{"compound": "Ag₂Hg₂SiSe₃S₂", "space_group": "P2₁", "method": "G0W0 with spin-orbit coupling", "calculated band gap E_g [eV]": 1.4}